{"compound": "Ga2NAs", "space_group": "R3m", "system": "-0.8% biaxial strain in the (0001) plane", "method": "PBEsol", "density of states N(E) averaged over approximately E_F ± 0.2 eV [states/eV per atom]": 0.136, "energy difference ΔE with respect to the unstrained lattice [meV atom⁻¹]": 1.379, "mean in-plane stress (negative in compression) [GPa]": -1.615}
{"compound": "zirconium molybdenum nitride Zr4MoN4", "space_group": "I4/m", "method": "r2SCAN", "mean atomic volume [Å3/atom]": 12.8}